Calculated properties

Crystal; Space group; Case; Theory; Remark; Result; measured
TiSe5; Cmcm, #63; Te substitutional on Se (3-fold site), 10% Te-doped; r2SCAN+D3(BJ); -; "lattice constant a 3.594 Å; lattice constant b 13.64 Å; lattice constant c 12.14 Å; mean distance from the doped site to its 3 nearest neighbours 2.705 Å; change in volume per atom 2.558 %"; -
In6PAs2Sb3; P3m1; C substituting for P, 1 in 4; r2SCAN; -; "lattice constant a 4.412 Å; lattice constant c 21.90 Å; mean distance from the doped site to its 4 nearest neighbours 2.293 Å; change in volume per atom -1.829 %"; -
GeSi7C7Sn; P3m1, #156; Ga substitutional on Si (site 4 of 7), 1/21 substitution; r2SCAN; -; "lattice constant a 3.213 Å; lattice constant c 21.68 Å; mean distance from the doped site to its 3 nearest neighbours 2.049 Å; change in volume per atom 0.773 %"; -
B5P2AsSb2; R3m, #160; -; r2SCAN; -; "lattice constant a 3.454 Å; lattice constant c 42.43 Å"; -
CsRbCd2Sb2; P-3m1, #164; Sn substitutional on Sb, 1/8 substitution; r2SCAN; -; "lattice constant a 4.866 Å; lattice constant c 11.49 Å; mean distance from the doped site to its 3 nearest neighbours 2.785 Å; change in volume per atom 0.301 %"; -
GaSe; Amm2; -; r2SCAN+D3(BJ); -; "lattice constant a 16.05 Å; lattice constant b 3.754 Å; lattice constant c 6.500 Å; density 5.042 g/cm³; mean distance to the nearest neighbour 2.442 Å; mean distance from Se to its 3 nearest neighbours 2.457 Å"; GaSe (hexagonal, layered): density = 5.03 g/cm³
LaCoSb2; P4/nmm, #129; -; r2SCAN; -; "lattice constant a 4.430 Å; lattice constant c 10.08 Å; density 7.410 g/cm³; mean distance to the nearest neighbour 2.875 Å; shortest distance between two atoms 2.550 Å"; -
Mg6CoSn2; P-62m; Al substituting for Mg (13-fold site), 1 in 18; r2SCAN; -; "lattice constant a 7.991 Å; lattice constant c 3.330 Å; mean distance from the doped site to its 13 nearest neighbours 3.149 Å; change in volume per atom -0.691 %"; -
Ga4AlAsSb4; R3m; Ge substituting for Ga (site 4 of 4), 8.33% Ge; r2SCAN; -; "lattice constant a 4.299 Å; lattice constant c 52.51 Å; mean distance from the doped site to its 4 nearest neighbours 2.694 Å; change in volume per atom 0.891 %"; -
CrCo8; I4/mmm, #139; Al substitutional on Co (next to 11 Co and 1 Cr), 1/24 substitution; r2SCAN; doubtful; "lattice constant a 7.526 Å; lattice constant c 3.559 Å; mean distance from the doped site to its 12 nearest neighbours 2.539 Å; change in volume per atom 1.473 %"; -
akimotoite (MgSiO3); -; Fe substitutional on Si, 25% Fe-doped; r2SCAN; doubtful: the run may have ended in a false, metastable or unconverged electronic or spin state; "lattice constant a 4.800 Å; lattice constant c 13.60 Å; mean distance from the doped site to its 6 nearest neighbours 1.916 Å; change in volume per atom 3.190 %"; -
YHfNi; P4/nmm, #129; -; r2SCAN; -; "lattice constant a 4.494 Å; lattice constant c 6.386 Å"; -
CsCeCuS3; Cmcm, #63; Rb substitutional on Cs, 16.7% Rb-doped; HSE06; -; "lattice constant a 4.042 Å; lattice constant b 15.29 Å; lattice constant c 10.37 Å; mean distance from the doped site to its 13 nearest neighbours 3.785 Å; change in volume per atom -0.749 %"; -
YHf11In16; Cmmm, #65; -; r2SCAN; -; "lattice constant a 14.41 Å; lattice constant b 14.60 Å; lattice constant c 6.251 Å"; -
hexagonal HfB2; -; Ir substitutional on Hf, 1/8 substitution; r2SCAN; -; "lattice constant a 3.129 Å; lattice constant c 3.463 Å; mean distance from the doped site to its 12 nearest neighbours 2.538 Å; change in volume per atom -0.580 %"; -
La2Co4Ge3As; P4mm; -; r2SCAN; -; "lattice constant a 4.156 Å; lattice constant c 9.973 Å"; -
Rh5Co7; P3m1, #156; -; PBEsol; -; "lattice constant a 2.598 Å; lattice constant c 24.61 Å"; -
KCdCl3; Imma, #74; S substitutional on Cl (4-fold site), 1/18 substitution; HSE06; -; "lattice constant a 7.236 Å; lattice constant b 10.31 Å; lattice constant c 7.367 Å; mean distance from the doped site to its 2 nearest neighbours 2.559 Å; change in volume per atom 0.298 %"; -
ScTa2Ga4; I4/mmm, #139; -; r2SCAN; -; "lattice constant a 6.606 Å; lattice constant c 5.493 Å; density 9.501 g/cm³; mean distance to the nearest neighbour 2.684 Å; shortest distance between two atoms 2.619 Å"; -
Ge; P-3m1, #164; -; r2SCAN; -; "lattice constant a 3.995 Å; lattice constant c 6.594 Å"; -
W3MoO12; Pmm2; Ta substituting for W (site 2 of 2), 1 in 6; r2SCAN; -; "lattice constant a 5.345 Å; lattice constant b 10.67 Å; lattice constant c 3.973 Å; mean distance from the doped site to its 5 nearest neighbours 1.934 Å; change in volume per atom 0.940 %"; -
Ti3Pd5; P4/mmm, #123; Pb substitutional on Ti (next to 10 Pd and 4 Ti), 1/12 substitution; r2SCAN; -; "lattice constant a 3.295 Å; lattice constant c 11.48 Å; mean distance from the doped site to its 14 nearest neighbours 2.986 Å; change in volume per atom 1.565 %"; -
Sn4S3Se5; P3m1; As substituting for Se (site 2 of 5), 1 in 15; r2SCAN+D3(BJ); -; "lattice constant a 3.753 Å; lattice constant c 24.57 Å; mean distance from the doped site to its 3 nearest neighbours 2.714 Å; change in volume per atom -0.129 %"; -
Rh3Co4; R3m; Ru substituting for Co (site 3 of 4), 25% Ru; r2SCAN; -; "lattice constant a 2.642 Å; lattice constant c 44.59 Å; mean distance from the doped site to its 12 nearest neighbours 2.622 Å; change in volume per atom 3.539 %"; -
Cd6SSeTe4; P3m1; -; r2SCAN; -; "lattice constant a 4.510 Å; lattice constant c 22.08 Å"; -
LaAl4; Immm; -; PBEsol; -; "lattice constant a 4.298 Å; lattice constant b 4.301 Å; lattice constant c 11.23 Å"; -
stannite Cu2HgSiTe4; I-42m, #121; Sn substitutional on Cu, 1/8 substitution; r2SCAN; -; "lattice constant a 6.296 Å; lattice constant c 11.85 Å; mean distance from the doped site to its 4 nearest neighbours 3.027 Å; change in volume per atom 4.808 %"; -
chalcopyrite CuInTe2; -; Sr substitutional on In, 1/8 substitution; r2SCAN; doubtful: the k-mesh, or the interpolation on it, may be too coarse; "lattice constant a 6.292 Å; lattice constant c 12.55 Å"; -
ScPdNiGa; F-43m; Hf substituting for Sc, 1 in 8; r2SCAN; -; "lattice constant a 6.185 Å; mean distance from the doped site to its 8 nearest neighbours 2.662 Å; change in volume per atom 0.264 %"; -
In4Al3P7; R3m, #160; -; r2SCAN; -; "lattice constant a 4.043 Å; lattice constant c 69.56 Å"; -
MoTe2; P-6m2; -; r2SCAN+rVV10; -; "lattice constant a 3.547 Å; lattice constant c 28.72 Å"; -
Ti5Pt3; P-4m2; -; r2SCAN; -; "lattice constant a 4.960 Å; lattice constant c 5.064 Å"; -